DFT results

amorphous In-Ga-Zn oxide (In:Ga:Zn = 5:1:3), O atom (bonded to 1 In, 1 Ga and 2 Zn; to 1 Ga and 2 Zn without the defect; 2.92 Å from the defect) at an O vacancy holding two H (charge +2; as one H on metal and a hydroxyl; the missing O was bonded to 2 In and 2 Zn; nearest metals In at 1.9 Å, Zn at 2.1 Å, Zn at 2.2 Å, In at 2.6 Å and Zn at 3.7 Å) by r2SCAN (remark: such values missed their lab check; a learned potential made the glass) => C_Q(¹⁷O) 3.78 MHz, electric-field-gradient (EFG) asymmetry η 0.23
sapphire (Al2O3), Pb_Al, charge 0, spin 1/2, about C3 symmetry, nucleus: O with 3 Al at 1.84 to 1.96 Å and 1 Pb at 2.33 Å, 2.33 Å from the atom with the most spin, mean of 3 alike by r2SCAN on HSE06 geometries => quadrupolar coupling constant χ of oxygen-17 2.06 MHz, local spin population from Voronoi analysis 0.046 electrons
reaction TiCpCl3* → Ti(cyclo[CCHCHCHCH])Cl3* + H* on Si-terminated C54-TiSi2(111) precovered with 17.6 Ti per nm², cell cross-section 1.36 nm^2 by harmonic transition-state theory on rev-vdW-DF2 (remark: this method missed its lab check on clean surfaces' barriers; only an estimate, as no saddle converged; may be too fast, as any rise to the separated fragments isn't counted; further bonds break past the saddle) => common logarithm of the reaction probability per molecule striking the surface from the gas at 300 °C 0.0
GaN, Cd_Ga–Sc_Ga, charge 0, spin 1/2, about Cs symmetry, nucleus: N with 3 Ga at 1.95 Å and 1 Cd at 2.28 Å, with the most spin by HSE06 => ¹⁴N Fermi contact hyperfine constant 21.8 MHz, dipolar hyperfine coupling T of ¹⁴N (A∥ = A_iso + 2T) 28.1 MHz, quadrupolar coupling constant C_Q for nitrogen-14 3.89 MHz, EFG asymmetry (V_xx − V_yy)/V_zz 0.01, local spin population from Voronoi analysis 0.583 electrons, l = 0 projected spin population in the atom's PAW sphere 0.015 electrons
initially bare Si(111), with adatoms and rest atoms (2×2), after adsorbing 15.6 Br per nm², reaction HBr(g) → Br(surface) + 1/2 H2(g), 1.53 nm² cell by rev-vdW-DF2//r2SCAN+rVV10 (remark: r2SCAN+rVV10 missed its lab check on metals; a rebuilt layer, which a real surface needn't reach) => average reaction energy from zero to this coverage -0.99 eV
Al(N(CH3)2)3 adsorbed on Al-terminated Ni2Al3(10-11) by rev-vdW-DF2 => shortest bond from adsorbate Al to surface Al 2.54 Å, shortest N–Al bond length between adsorbate and surface 2.03 Å, longest Al-N bond length in the adsorbate 2.02 Å, longest C-N bond length in the adsorbate 1.49 Å
amorphous multicomponent oxide with In, Ga and Zn cations in a mole ratio of 1:1:2, Ga atom (bonded to 4 O; 2.88 Å from the defect) at an O vacancy (charge +2; the missing O was bonded to 1 Ga and 3 Zn; nearest metals Zn at 2.1 Å, Zn at 2.3 Å, Ga at 2.9 Å, Zn at 2.9 Å and Zn at 3.4 Å) by LAK on r2SCAN geometries (remark: such values missed their lab check; a learned potential made the glass) => gallium-71 quadrupolar coupling C_Q 30.5 MHz
zinc-blende CdS, K_i by r2SCAN with HSE06 band edges (remark: a lower state may be missing) => max. stable charge state q 1 e, lowest charge state that is stable 0.00 e
Ti2N (P42/mnm), P migration by the interstitial mechanism, at rest P takes a site of N and pushes that atom out, in the fastest direction, along [001], under 1 bar of P2, as if the solution stayed dilute and no compound formed by PBEsol + harmonic transition-state theory on rescaled r2SCAN geometries and vibrations (remark: not checked against measurements; the lowest interstitial has a host atom off its site, which may take a high barrier to reach; in the undisturbed crystal it would dissolve less, bind to vacancies more strongly and perhaps move faster; one saddle of the network is mostly a move of host atoms, with an assumed prefactor; a lower path may have been missed; reaching this path from the most stable site may cost more; beyond the dilute limit, so only a formal value) => common logarithm of the permeability coefficient in atoms per metre per second at 100 °C 15.4, common logarithm of the permeability coefficient in atoms per metre per second at 400 °C 15.8
Al(N(CH3)2)3 adsorbed on Al/Sc-terminated Al3Sc(111) precovered with 5.4 I per nm², 2.03 nm² cell by rev-vdW-DF2 (remark: a rough estimate, and no saddle) => E_barrier for adlayer penetration, from the gas phase 0.28 eV
the reaction Ru(cymene)(tmm)* → Ru(tmm)* + cymene* on Ru(0001) precovered with 3.8 NH per nm², 1.59 nm² cell, cymene: p-cymene, tmm: trimethylenemethane by harmonic transition-state theory on RPBE//rev-vdW-DF2 (remark: the path may rise further; any barrier to entering the layer is left out; only an estimate, as no saddle converged; may be too fast, as any rise to the separated fragments isn't counted) => log10 of the unblocked reaction probability per gas-surface encounter at 300 °C (no blocking by the layer) -29.3
a shorted capacitor of tetragonal (P4mm) KNbO3 (001) between TiN(001) electrodes, 16 cation planes thick, ending in NbO2 below and KO above, rock-salt TiN strained to fit the film, started as one domain, polarized toward the top interface, polarity named as it started by RPBE on r2SCAN+rVV10 geometries (remark: the same calculation in HSE06 missed its lab check; the electrode is strained by up to 6.0%; the film split into two opposed domains, so its polarization and field are only means; carriers spilled into the film in r2SCAN+rVV10, so barriers and fields reflect a pinned band edge, not the interface; rough, as the potential in the film isn't linear) => conduction-band offset from the electrode Fermi level (P away from the interface) -0.33 eV, Φ_n (P pointing toward the interface) -0.64 eV, hole injection barrier at the electrode from which the polarization points away 1.91 eV, Φ_p (P pointing toward the interface) 2.22 eV